Computed values

## K7Ba5Cu7O12 (No. 2)
r2SCAN+U results
elastic shear modulus: 22 GPa
modulus of elasticity in tension: 58 GPa